Computed values

Compound  Symmetry  System  Theory  Remark  Result
francium lutetium selenide (FrLuSe₂)  R-3m, #166  (11-20)-oriented surface, 10.3 Å thick film  HSE06 hybrid DFT  -  average nearest-neighbor distance ⟨dNN⟩ 2.973 Å; z_max − z_min of the slab's atomic positions 9.688 Å; min. internuclear distance 2.667 Å
Mn2Ge  P-62m  (10-10) surface, 16.7 Å film  r2SCAN meta-GGA  -  net magnetization 2.22 μB/atom
V-Mn-Fe compound V₃Mn₂Fe  P4/mmm, #123  -  DFT (PBEsol)  -  elastic stiffness coefficient c13 158.3 GPa; elastic stiffness coefficient c33 467.0 GPa; elastic stiffness coefficient c44 92.68 GPa; max. atomic spin moment ms 0.556 Bohr magnetons; Poisson's ratio (Voigt–Reuss–Hill average) 0.311; longitudinal sound speed in the polycrystalline material 7.260 km s⁻¹
Pd-Pt-Sn compound Pd₂PtSn₂  Cmc2₁, #36  (100)-oriented surface, 4.3 Å thick film  r2SCAN+D3(BJ)-ATM  -  specific surface energy 1.32 J/m²
GeLi₂RaSe₃Te  Cm, #8  -  MS0  doubtful: it includes the strain energy of another functional's geometry  mixing energy relative to Li₂RaGeSe₄ and Li₂RaGeTe₄ in the I-42m structure 11.45 meV atom⁻¹
lanthanum palladium germanide (La₂PdGe₂)  C2/m, #12  (010)-oriented surface, 6.6 Å thick film  PET-OMAD-S (machine-learned potential)  -  specific surface energy 1.12 J/m²
Ca₂Pb₄S₃Se₃  Pmmm, #47  -  r2SCAN-L  -  reciprocal of the direction-averaged inverse hole effective mass 0.308 m0; median optical transition energy 3.750 eV
Rh-Cu compound Rh₅Cu  P4/mmm, #123  (101)-oriented surface, 7.8 Å thick film  r2SCAN meta-GGA  -  work function φ 4.61 eV
lanthanum platinum germanide (La₃Pt₂Ge₂)  Immm, #71  -  HSE06 hybrid DFT  -  theoretical bandgap 0.00 eV
magnesium cadmium sulfide (MgCd₂S₃)  Cm, #8  -  AM05  -  theoretical largest energy gap near the Fermi level 1.725 eV; theoretical energy of the lowest unoccupied state relative to the highest occupied state 1.725 eV
TiMn2S6  P-3m1  neutral Ti-on-Mn antisite, 36-atom cell, from the pure elements  r2SCAN meta-GGA  doubtful: it includes the strain energy of another functional's geometry  energy of formation -1.83 eV
InGa4Al  C2/m  (110) surface, 11.8 Å film  DFT-LDA  -  work function φ 4.49 eV
gold cobalt sulfide (AuCoS₂)  R-3m, #166  -  GAM  -  theoretical bandgap 0.23 eV
delafossite AlCuO₂  R-3m, #166  (11-20)-oriented surface, 5.7 Å thick film  rigid-ion Morse (force field)  -  specific surface energy 1.36 J/m²
Ag2Te2O7  Imma  V substituting for Te (site 2 of 2), 1 in 8  TM  -  density of states N(E) averaged over approximately EF ± 0.4 eV 0.345 states/eV per atom
yttrium iron germanide (YFeGe₂)  R-3m, #166  -  r2SCAN meta-GGA  not the ground state  cell parameter a 4.037 Å; lattice constant c 15.57 Å
Al₃As₃In₂Sb₂  Imm2, #44  Te atom occupying a Sb lattice site (TeSb) (next to 4 Al), on 1 of 10 sublattice sites  HSE06 hybrid DFT  doubtful: it includes the strain energy of another functional's geometry  substitutional energy 0.57 eV
Pb₇S₄Se₃  P1, #1  As atom occupying a Se lattice site (AsSe) (site 2 of 3), on 1 of 6 sublattice sites  HSE06 hybrid DFT  -  theoretical largest energy gap near the Fermi level 0.217 eV; theoretical energy of the lowest unoccupied state relative to the highest occupied state 0.000 eV
Nb2WMo2S10  Cm  sheet, 2 layers  r2SCAN+D3(BJ)  -  average nearest-neighbor distance ⟨dNN⟩ 2.412 Å; geometric thickness (center to center of the outermost atoms) 9.163 Å; average layer spacing d_avg 6.036 Å
V3P  I-4  (100) surface, 11.6 Å film  HSE12s  -  theoretical bandgap 0.00 eV
nickel indium tin antimonide (Ni₆In₂Sn₃Sb)  Pmm2, #25  -  r2SCAN meta-GGA  -  density of states N(E) averaged over approximately EF ± 0.4 eV 0.553 states/eV per atom; G_VRH 49.74 GPa; Hill Young's modulus EH 131.4 GPa; Poisson's ratio (Voigt–Reuss–Hill average) 0.321; longitudinal sound speed in the polycrystalline material 4.684 km s⁻¹; speed of sound (shear waves, polycrystal) 2.405 km s⁻¹
ScGaN2  C2/m  (010) surface, 6.2 Å film  HSE06 hybrid DFT  doubtful: the cells may differ in a second way, such as a distortion that only some of them made, so their differences needn't come from the stated change  conduction band minimum below the vacuum level 2.84 eV
Ru-Ni-Cu-Al compound Ru₂NiCuAl₄  Cm, #8  Pt atom occupying a Ni lattice site (PtNi), on 1 of 4 sublattice sites  DFT (PBEsol)  -  density of states N(E) averaged over approximately EF ± 0.4 eV 0.358 states/eV per atom
cubic perovskite BaNbO₃  -  Yb atom occupying a Ba lattice site (YbBa), on 1 of 8 sublattice sites  DFT (PBEsol)  -  substitutional energy 1.14 eV